Simulation summary

| Crystal | Space group | System | Functional | Result | measured |
|---|---|---|---|---|---|
| Ag<sub>2</sub>Na<sub>2</sub>SeTe | #99 | - | PBEsol+D3 | calculated VBM–CBM gap 0.2 eV | - |
| NaBaSrO6Cl | F-43m | - | MACE-MPA-0 (machine-learned potential) | maximum zone-centre vibrational frequency of the computational cell 531.9 cm^-1; mixing energy relative to NaSr<sub>2</sub>O<sub>6</sub>Cl and NaBa<sub>2</sub>O<sub>6</sub>Cl in the Fm-3m structure 22.07 meV per atom | - |
| AlGaN2 | P3m1 | - | PET-OMat-S (machine-learned potential) | average volume per atom 11 Å³/atom | - |
| TiS3 | P21/m | sheet, 1 layer | GLLB-SC | calculated smallest valence-to-conduction band gap at the same k-point 0.829 eV | bulk TiS3 (P21/m): band gap = 1.3 eV |
| NbTaC | #156 | Hf<sub>Nb</sub>, 25% Hf | DFT-PBE | electronic density of states near the Fermi level (within about 0.4 eV) 0.426 states/eV per atom | - |
| Ba3ZrSnO7 | I4mm | neutral O vacancy (next to 1 Sn and 1 Zr), 24-atom cell | DFT-PBEsol | calculated largest energy gap near the Fermi level 0.692 eV; calculated HOMO-LUMO energy gap ΔE<sub>HL</sub> 0.692 eV | - |
| ZnPdTi<sub>2</sub> | #99 | - | PET-OMat-S (machine-learned potential) | arithmetic mean of the Voigt and Reuss shear moduli 52.77 GPa; isotropic Young's modulus in the Voigt–Reuss–Hill (VRH) scheme 138.8 GPa; c<sub>11</sub> 162.7 GPa; c<sub>12</sub> 108.8 GPa; c<sub>13</sub> 107.0 GPa; c<sub>33</sub> 154.9 GPa | - |
| BiGa | - | (110) slab, about 9 Å thick, with Sb for the outermost Bi | DFT (LDA) | electron affinity 4.4 eV | - |
| pyrite-type PtP<sub>2</sub> | - | (001) surface, 8.6 Å film | MACE-MPA-0 (machine-learned potential) | surface energy 1.2 J/m² | - |
| HfZr2GeO8 | Pm | Ga substituting for Zr (site 1 of 2), 1 in 4 | DFT-PBEsol | total spin moment per cell 1 μB; largest local spin magnetic moment μ<sub>spin</sub> 0.258 μB | - |
| CuPt-ordered In<sub>2</sub>PAs | - | (11-20) surface, 4.2 Å film | PET-MAD-S 1.6+D3(BJ) (machine-learned potential) | surface energy 0.6 J/m² | - |
| MgHgSeTe | #160 | (11-20) surface, 9.0 Å film | DFT-PBE | electron affinity 4.1 eV | - |